DFT results

amorphous indium zinc oxide with an atomic In:Zn ratio of 2:1, O atom (bonded to 2 In and 2 Zn; 2.61 Å from the defect) at interstitial H (charge -1; as H on metal; nearest metals In at 1.8 Å, In at 2.1 Å, In at 2.4 Å, Zn at 3.0 Å and Zn at 3.1 Å); LAK on r²SCAN geometries (remark: such values missed their lab check; a learned potential made the glass; usually not the lowest form at this charge); ¹⁷O quadrupole coupling C_Q (eQV_zz/h): 2.61 MHz
amorphous In-Ga-Zn-O (In:Ga:Zn = 3:2:1), O atom (bonded to 1 In, 1 Ga and 1 Zn; 2.57 Å from the defect) at interstitial H (charge -1; as a hydroxyl; nearest metals Ga at 2.4 Å, In at 2.5 Å, In at 2.8 Å, In at 3.0 Å and In at 3.6 Å); LAK on r²SCAN geometries (remark: such values missed their lab check; a learned potential made the glass; it may ionize in a larger cell; metals trap two of the electrons, and in HSE06 such forms are almost never as stable as charge +1); ¹⁷O quadrupole coupling C_Q (eQV_zz/h): 4.50 MHz
amorphous In-Ga-Zn-O (In:Ga:Zn = 2:3:1), O atom (bonded to 2 In and 1 Ga; 3.10 Å from the defect) at interstitial H (charge +1; as a hydroxyl; nearest metals Ga at 2.4 Å, Ga at 2.5 Å, Ga at 2.9 Å, Ga at 2.9 Å and In at 3.4 Å); LAK on r²SCAN geometries (remark: such values missed their lab check; a learned potential made the glass); ¹⁷O quadrupole coupling C_Q (eQV_zz/h): 4.31 MHz
amorphous In-Ga-Zn-O (In:Ga:Zn = 1:3:6), O atom (bonded to 3 Zn; 3.86 Å from the defect) at interstitial H (charge +1; as a hydroxyl; nearest metals Zn at 2.5 Å, Zn at 2.5 Å, Zn at 2.6 Å, Ga at 3.1 Å and In at 3.6 Å); HSE06 on r²SCAN geometries (remark: such values missed their lab check; a learned potential made the glass; includes a lasting rearrangement of the glass); ¹⁷O quadrupole coupling C_Q (eQV_zz/h): 4.23 MHz
amorphous In-Zn oxide (In:Zn = 1:2), O atom (bonded to 4 Zn at 1.93 to 2.02 Å), defect-free, quenched sample 3; r2SCAN meta-GGA (remark: such values missed their lab check; a learned potential made the glass); ¹⁷O quadrupole coupling C_Q (eQV_zz/h): 1.91 MHz; asymmetry parameter η of the electric field gradient tensor: 0.64
amorphous indium zinc oxide with an atomic In:Zn ratio of 5:1, O atom (bonded to 3 In and 1 Zn; 2.85 Å from the defect) at an O vacancy with one H 2.3 Å away (charge -1; as H on metal; the missing O was bonded to 1 In and 2 Zn; the metals nearest to the vacant site are Zn at 1.5 Å, Zn at 1.6 Å, In at 1.8 Å, In at 3.0 Å and In at 3.7 Å); HSE06 on r²SCAN geometries (remark: such values missed their lab check; a learned potential made the glass; it may ionize in a larger cell; metals trap two of the electrons, and in HSE06 such forms are almost never as stable as charge +1); ¹⁷O quadrupole coupling C_Q (eQV_zz/h): 1.71 MHz
amorphous gallium zinc oxide with an atomic Ga:Zn ratio of 1:1, O atom (bonded to 2 Ga and 1 Zn; 3.91 Å from the defect) at an O vacancy holding two H (charge +2; as one H on metal and a hydroxyl; the missing O was bonded to 1 Ga and 2 Zn; nearest metals Ga at 1.7 Å, Zn at 2.1 Å, Zn at 2.1 Å, Zn at 2.9 Å and Zn at 3.8 Å); HSE06 on r²SCAN geometries (remark: such values missed their lab check; a learned potential made the glass); ¹⁷O quadrupole coupling C_Q (eQV_zz/h): 5.55 MHz
amorphous Ga$_{2}$O$_{3}$ (a-Ga$_{2}$O$_{3}$), O atom (bonded to 3 Ga; 3.45 Å from the defect) (the lower in coupling of 2 such) at an O vacancy with one H 2.4 Å away (charge -1; as H on metal; the missing O was bonded to 4 Ga; the metals nearest to the vacant site are Ga at 1.2 Å, Ga at 1.5 Å, Ga at 3.2 Å, Ga at 3.4 Å and Ga at 3.4 Å); LAK on r²SCAN geometries (remark: such values missed their lab check; a learned potential made the glass; metals trap two of the electrons); ¹⁷O quadrupole coupling C_Q (eQV_zz/h): 3.92 MHz
amorphous In-Ga-Zn-O (In:Ga:Zn = 2:1:3), O atom (bonded to 1 Ga and 2 Zn; 2.77 Å from the defect) at an O vacancy holding one H (charge +1; as H on metal; the missing O was bonded to 1 Ga and 3 Zn; nearest metals Zn at 1.8 Å, Zn at 2.0 Å, Zn at 2.3 Å, Ga at 2.9 Å and Zn at 3.4 Å); HSE06 on r²SCAN geometries (remark: such values missed their lab check; a learned potential made the glass); ¹⁷O quadrupole coupling C_Q (eQV_zz/h): 4.31 MHz
amorphous indium gallium oxide with an atomic In:Ga ratio of 1:5, O atom (bonded to 1 In and 2 Ga; 2.55 Å from the defect) at interstitial H (charge -1; as H on metal; nearest metals Ga at 1.6 Å, In at 2.1 Å, Ga at 3.0 Å, Ga at 3.0 Å and Ga at 3.3 Å); HSE06 on r²SCAN geometries (remark: such values missed their lab check; a learned potential made the glass; usually not the lowest form at this charge); ¹⁷O quadrupole coupling C_Q (eQV_zz/h): 5.44 MHz
amorphous gallium zinc oxide with an atomic Ga:Zn ratio of 1:2, O atom (bonded to 1 Ga and 3 Zn; 3.94 Å from the defect) at an O vacancy holding two H (charge +2; as one H on metal and a hydroxyl; the missing O was bonded to 1 Ga and 3 Zn; nearest metals Ga at 1.7 Å, Zn at 2.3 Å, Zn at 2.8 Å, Zn at 3.0 Å and Zn at 3.4 Å); HSE06 on r²SCAN geometries (remark: such values missed their lab check; a learned potential made the glass); ¹⁷O quadrupole coupling C_Q (eQV_zz/h): 2.79 MHz
amorphous In-Ga-Zn oxide (In:Ga:Zn = 3:1:1), O atom (bonded to 4 In; 3.55 Å from the defect) at an O vacancy holding one H (charge -1; as H on metal; the missing O was bonded to 2 In and 1 Ga; nearest metals In at 2.0 Å, Ga at 2.2 Å, In at 2.3 Å, In at 3.4 Å and Ga at 3.6 Å); HSE06 on r²SCAN geometries (remark: such values missed their lab check; a learned potential made the glass; metals trap two of the electrons, and in HSE06 such forms are almost never as stable as charge +1); ¹⁷O quadrupole coupling C_Q (eQV_zz/h): 3.05 MHz
amorphous In-Ga-Zn oxide (In:Ga:Zn = 2:1:2), O atom (bonded to 1 In, 1 Ga and 2 Zn; 3.75 Å from the defect) at interstitial H (charge -1; as H on metal; nearest metals Ga at 1.6 Å, Ga at 1.9 Å, Zn at 3.1 Å, In at 3.1 Å and Ga at 3.4 Å); HSE06 on r²SCAN geometries (remark: such values missed their lab check; a learned potential made the glass; usually not the lowest form at this charge; includes a lasting rearrangement of the glass); ¹⁷O quadrupole coupling C_Q (eQV_zz/h): -2.24 MHz
amorphous Ga-Zn oxide (Ga:Zn = 1:5), O atom (of a hydroxyl; neighbours Zn at 2.16 Å (which has 4 O), Zn at 2.19 Å (4 O), Zn at 2.19 Å (4 O); H at 0.974 Å; 0.97 Å from the defect) at interstitial H (charge -1; as a hydroxyl; nearest metals Zn at 2.3 Å, Zn at 2.5 Å, Zn at 2.8 Å, Zn at 3.0 Å and Zn at 3.4 Å); LAK on r²SCAN geometries (remark: such values missed their lab check; a learned potential made the glass; metals trap two of the electrons, and in HSE06 such forms are almost never as stable as charge +1; includes a lasting rearrangement of the glass); ¹⁷O quadrupole coupling C_Q (eQV_zz/h): -5.72 MHz; asymmetry parameter η of the electric field gradient tensor: 0.34
amorphous In-Ga-Zn-O (In:Ga:Zn = 1:2:1), O atom (bonded to 1 In, 2 Ga and 1 Zn at 1.89 to 2.35 Å), defect-free, quenched sample 8; r2SCAN meta-GGA (remark: such values missed their lab check; a learned potential made the glass); ¹⁷O quadrupole coupling C_Q (eQV_zz/h): 3.38 MHz; asymmetry parameter η of the electric field gradient tensor: 0.53
amorphous In-Ga-Zn oxide (In:Ga:Zn = 4:1:1), O atom (bonded to 2 In, 1 Ga and 1 Zn at 1.87 to 2.15 Å), defect-free, quenched sample 5; HSE06 on r²SCAN geometries (remark: such values missed their lab check; a learned potential made the glass); ¹⁷O quadrupole coupling C_Q (eQV_zz/h): 3.35 MHz